DFT results

Zr2PdGa [P4/mmm] by DFT-r2SCAN => mean Zr Bader volume 15.7 Å3, mean Pd Bader volume 22.4 Å3, mean Ga Bader volume 20.0 Å3
Cs8Sb2Po [Immm] by r²SCAN+rVV10 => average Cs Bader charge 0.65 e, average Sb Bader charge -1.89 e, average Po Bader charge -1.44 e
BaAl2Ti2O8 [P-3] by r²SCAN shifted to the HSE06 gap => refractive index extrapolated to infinite wavelength 1.70, ion-clamped dielectric constant 2.90, refractive index at 589 nm 1.73, long-wavelength birefringence 0.035, optical anisotropy Δn (589 nm) 0.038, Abbe number 42
Mg2Ag6Zn3 [C2/m] by DFT-r2SCAN => 4d orbital population per Ag atom (occupied states) 9.9, occupied Ag 4d band center relative to the Fermi level -5.22 eV, 3d orbital population per Zn atom (occupied states) 10, occupied Zn 3d band center relative to the Fermi level -7.68 eV
CoNiZn4 [Cmmm] by DFT-r2SCAN => unscreened plasma frequency 3.94 eV, square root of the mean-square Fermi velocity 4.54 ×10⁵ m/s, figure of merit ρ0λ 15.9 ×10⁻¹⁶ Ω m², minimum plasma frequency 2.85 eV, max. plasma freq. 4.56 eV, product of bulk resistivity and mean free path (ρ0λ) along the optimal axis 12.6 ×10⁻¹⁶ Ω m²
Zr2Sb [I4/mmm] by DFT-r2SCAN => imaginary dielectric function ε2 (interband only) at 3 eV 11, imaginary dielectric function ε2 (interband only) at 5 eV 11
Fe6CoPd [R-3m] by DFT-r2SCAN => 3d orbital population per Fe atom (occupied states) 6.7, occupied Fe 3d band center relative to the Fermi level -2.71 eV, 3d orbital population per Co atom (occupied states) 7.8, occupied Co 3d band center relative to the Fermi level -2.71 eV, 4d orbital population per Pd atom (occupied states) 9.2, occupied Pd 4d band center relative to the Fermi level -4.30 eV
Au4Zn8Ga [Pmm2] by DFT-r2SCAN => width of the hyperbolic region 0.00 eV, average interband contribution to Im(ε) in the 800–2500 nm range 57
Ca3NTe [Pm-3m] by DFT-r2SCAN => formation energy from the elements -1.2 eV/atom
CuAgAu2 [I4/mmm] by DFT-r2SCAN => mean Cu Bader volume 11.9 Å3, mean Ag Bader volume 15.2 Å3, mean Au Bader volume 18.5 Å3
Ti2Si [Pnma] by DFT-r2SCAN => largest sphere-integrated spin magnetic moment 0.39 μ_B, splitting between spin-up and spin-down bands averaged over the top 1 eV of filled states 0.036 eV, splitting between spin-up and spin-down bands averaged over the bottom 1 eV of empty states 0.045 eV, stabilization energy of the best altermagnetic state over the best competing magnetic state -0.4 meV per magnetic atom
Rb3NpF6 [P2_1/c] by r²SCAN+U => mean Rb Bader volume 27.0 Å3, mean Np Bader volume 19.9 Å3, mean F Bader volume 19.1 Å3
SnIrTe [P2_1/c] by DFT-r2SCAN => mean Sn Bader volume 20.3 Å3, mean Ir Bader volume 21.7 Å3, mean Te Bader volume 26.4 Å3
Zr3PdPt2ZnIn2 [Amm2] by DFT-r2SCAN => Fermi-level density of states 0.29 per eV per atom
SrPt2AlSi [I-4m2] by DFT-r2SCAN => V/N 19 A^3/atom
CaRh3SnGe [P-6m2] by DFT-r2SCAN => unscreened plasma frequency 4.88 eV, square root of the mean-square Fermi velocity 6.37 ×10⁵ m/s, figure of merit ρ0λ 14.4 ×10⁻¹⁶ Ω m², minimum plasma frequency 2.82 eV, max. plasma freq. 7.46 eV, product of bulk resistivity and mean free path (ρ0λ) along the optimal axis 6.78 ×10⁻¹⁶ Ω m²